Computed values

Q: What does optPBE-vdW give for Bi2Sb2SSeTe4 [Cm, monoclinic] (uniaxial strain ∥ [001]: +2%, transverse dimensions constant)?
A: The computed VBM–CBM gap is 0.42 eV.

Task: estimate the r2SCAN result for KCdAs [P4/nmm, tetragonal].
Answer: computed VBM–CBM gap 0.65 eV

Task: estimate the r2SCAN result for CdZn2S3 [I-4m2, tetragonal] (biaxially strained by +3% in the (001) plane).
Answer: computed VBM–CBM gap 2.07 eV

Task: estimate the HSE06 result for ordered Mg0.5Zn0.5Te [Pmc21, orthorhombic] (biaxially strained by +1.2% in the (100) plane).
Answer: computed VBM–CBM gap 2.43 eV

Task: estimate the HSE06 result for SrZnInAl2 [Imm2, orthorhombic] (cell parameters taken from SrZnInGa2).
Answer: computed VBM–CBM gap 0.00 eV

Task: estimate the DSH result for B4PAsSb2 [R3m, rhombohedral] (uniaxial strain ∥ [11-20]: -1%).
Answer: computed VBM–CBM gap 0.95 eV

Task: estimate the r2SCAN result for RuRh3Al4 [P4/mmm, tetragonal].
Answer: computed VBM–CBM gap 0.00 eV

Task: estimate the HSE12s result for YCu2GeP [I4mm, tetragonal].
Answer: computed VBM–CBM gap 0.00 eV

Task: estimate the LDA result for In2Al2AsBi3 [P3m1] (on the lattice of In2Al2AsSb3).
Answer: computed VBM–CBM gap 0.00 eV

Q: What does r²SCAN+D3(BJ) give for KAgSe [P4/nmm, tetragonal] (+3.6% shear deformation between [001] and [110])?
A: The computed VBM–CBM gap is 0.98 eV.

Task: estimate the DD-RSH-CAM result for BeCdGeS3O [P1, triclinic].
Answer: computed VBM–CBM gap 3.56 eV

Q: What does MS2 give for Mg3YAu4 [P4/mmm, tetragonal] (cell parameters taken from Mg3YPd4)?
A: The computed VBM–CBM gap is 0.00 eV.

Task: estimate the HSE06 result for NaCl-type barium monoxide (biaxially strained by -1% in the (001) plane).
Answer: computed VBM–CBM gap 3.18 eV
In experiments on unstrained BaO (Fm-3m), the band gap is 4.2 eV (single crystal).

Q: What does HSE12 give for Ti3ZnAl2 [P4/mmm, tetragonal]?
A: The computed VBM–CBM gap is 0.00 eV.

Task: estimate the PBEsol result for FeIr2Rh2 [Cm] (remark: not the ground state).
Answer: computed VBM–CBM gap 0.00 eV

Task: estimate the r2SCAN result for Hg3ZnSeTe3 [Pmm2, orthorhombic] (biaxially strained by +2.4% in the (001) plane).
Answer: computed VBM–CBM gap 0.00 eV